initially bare Rh(111), after adsorbing 12.1 F per nm², 0.75 nm² cell
functional: r2SCAN+rVV10
remark: a rebuilt layer, which a real surface needn't reach; from a provisional projection; r2SCAN+rVV10's magnetism here may be an artefact
average back-bond ICOHP to Rh before surface modification (bonds that stay intact, surface Rh that receives 1 added F): -1.27 eV
average back-bond ICOHP to Rh after surface modification (unbroken bonds, surface Rh with 1 added F): -1.23 eV